Al2NP (space group P3m1) by LDA (remark: without LO-TO splitting) -> top zone-centre optical mode 655 cm⁻¹
S1 Se3 Sn1 Ti1 (space group No. 156) by PET-MAD-S 1.6+D3(BJ) (machine-learned potential) (remark: without LO-TO splitting) -> top zone-centre optical mode 322 cm⁻¹